Simulation summary

## CsRhS2 (R3m)
optB88-vdW results
elastic constant C$_{13}$: 39.50 GPa
elastic constant C$_{33}$: 112.5 GPa
elastic constant C$_{44}$: 31.91 GPa
Poisson's ratio from the Hill-averaged bulk and shear moduli: 0.275
longitudinal wave speed c$_{L}$ in a polycrystal: 4.629 km s⁻¹
transverse elastic wave velocity in the polycrystal: 2.579 km s⁻¹

## In$_{3}$LaAs$_{2}$ (#164)
DFT (r2SCAN) results
DOS within ~0.2 eV of E$_{F}$: 0.493 states/eV per atom

## Pb3S2Br2 (C2/m)
DFT (r2SCAN) results
ΔH$_{f}$: -0.89 eV per atom

## BaGe$_{2}$Te$_{3}$ (#164)
PET-MAD-S 1.6 (machine-learned potential) results
ΔH$_{f}$: -0.63 eV per atom

## rutile vanadium dioxide, +4.5% shear strain between [001] and [100]
PBEsol+U results
remark: doubtful: the cells may be in different spin or electronic states, so their differences needn't come from the stated change
max. atomic spin moment m$_{s}$: 0.925 Bohr magnetons
ΔE vs. the undeformed cell: -8.342 meV/atom

## MnNiCl$_{6}$ (#162)
vdW-DF-cx results
remark: doubtful
electron effective mass: 2.54 m_0

## Y$_{3}$NiZn$_{2}$Al$_{3}$ (#189), -1% uniaxial strain along [0001]
vdW-DF3-opt1 results
cell volume per atom: 19.0 Å³ per atom

## W2CrSe4Te2 (P3m1)
GW (G₀W₀@r²SCAN) results
calculated band gap: 0.85 eV

## Ru$_{2}$IrCo$_{3}$Ni$_{2}$ (#47), -0.75% biaxial strain in the (001) plane
OFR2 results
net magnetization: 0.76 μB per atom

## C$_{3}$Ge$_{3}$Si$_{2}$ (#160)
vdW-DF results
DOS within ~0.2 eV of E$_{F}$: 0.177 states/eV per atom

## PbGeTe$_{6}$ (#123), +2.4% biaxial strain in the (110) plane, other dimensions held
DFT (r2SCAN) results
mean distance to the closest neighbouring atom: 3.198 Å
distance from tellurium to the closest atom in its first coordination shell: 3.198 Å
maximum distance from Te to its first-shell neighbors: 3.259 Å

## Pb2Zn2SSe3 (R3m)
hybrid DFT (HSE06) results
calculated band gap: 1.02 eV